DFT results

* AgTa2Te4 in Pm: r²SCAN mass per unit volume 8.85 g cm⁻³, formation energy ΔEcp relative to the most competing phases 21 meV per atom, cohesive energy of the solid 4.32 eV per atom, DOS at the Fermi level 0.40 per eV per atom
* Y6Bi17WO36 in P1: r²SCAN mass per unit volume 7.79 g cm⁻³, formation energy ΔEcp relative to the most competing phases 108 meV per atom, cohesive energy of the solid 4.80 eV per atom
* NbGe in P2_13: r²SCAN mass per unit volume 8.11 g cm⁻³, formation energy ΔEcp relative to the most competing phases 69 meV per atom, cohesive energy of the solid 5.53 eV per atom, DOS at the Fermi level 0.38 per eV per atom
* AgAu3S2 in R-3m: r²SCAN mass per unit volume 8.76 g cm⁻³, formation energy ΔEcp relative to the most competing phases 9 meV per atom, cohesive energy of the solid 3.30 eV per atom
* ScOI in C2/m: r²SCAN+rVV10 mass per unit volume 4.66 g cm⁻³, formation energy ΔEcp relative to the most competing phases -23 meV per atom, cohesive energy of the solid 5.66 eV per atom
* PbZrO4 in P2_12_12: r²SCAN mass per unit volume 7.84 g cm⁻³, formation energy ΔEcp relative to the most competing phases 34 meV per atom, cohesive energy of the solid 5.60 eV per atom
* Ti2Al3 in P4/m: r²SCAN mass per unit volume 3.69 g cm⁻³, formation energy ΔEcp relative to the most competing phases 1 meV per atom, cohesive energy of the solid 4.49 eV per atom, DOS at the Fermi level 0.59 per eV per atom
* Li2Cu3Ga in R-3m: r²SCAN mass per unit volume 5.48 g cm⁻³, formation energy ΔEcp relative to the most competing phases -2 meV per atom, cohesive energy of the solid 3.12 eV per atom, DOS at the Fermi level 0.25 per eV per atom
* TbCoSi in Pnma: r²SCAN mass per unit volume 8.16 g cm⁻³, formation energy ΔEcp relative to the most competing phases 50 meV per atom, DOS at the Fermi level 0.58 per eV per atom
* perovskite KTO: r²SCAN mass per unit volume 7.01 g cm⁻³, formation energy ΔEcp relative to the most competing phases -86 meV per atom, cohesive energy of the solid 6.39 eV per atom; vs measured: density 6.97 g/cm³ (perovskite)
* LiTiNbO5 in Pnma: r²SCAN mass per unit volume 4.03 g cm⁻³, formation energy ΔEcp relative to the most competing phases 25 meV per atom, cohesive energy of the solid 6.33 eV per atom
* Nb7B4C4 in Immm: r²SCAN mass per unit volume 7.51 g cm⁻³, formation energy ΔEcp relative to the most competing phases -5 meV per atom, cohesive energy of the solid 7.42 eV per atom, DOS at the Fermi level 0.19 per eV per atom